DFT results

| Crystal | Symmetry | Case | Method | Remark | ΔE vs. the undeformed cell [meV per atom] |
|---|---|---|---|---|---|
| AuCoAs₂ | P3̄m1, trigonal | ε_biax = +3% in the (101̄0) plane, all other strains zero | PET-MAD-S 1.6 (machine-learned potential) | doubtful: the cell's symmetry or starting geometry may have kept it from a lower structure | 23.18 |
| NiAuIn₂ | P2/m, monoclinic | -0.75% (100) biaxial strain | GGA-PBE | doubtful | 0.672 |